Calculated properties

* orthorhombic SnAg (Cmcm): MS-PBEl (remark: doubtful) mean Fermi velocity 10.02 10⁵ m/s
* CsKH2 (R3m), on the lattice of RbKH2: r2SCAN meta-GGA lowest optical phonon at the zone centre (negative if imaginary) 67.32 cm⁻¹, mean electronic relative permittivity 2.932, long-wavelength refractive index (mean over directions) 1.712, birefringence (extraordinary less ordinary index) 0.023